Ti3TaSi3Ge (space group Pm) / PBEsol / mean Ta-site bond distance (CN = 12) 2.790 angstrom
Ni3TaGeSi3 (space group Pm) / PBEsol / mean Ta-site bond distance (CN = 12) 2.761 angstrom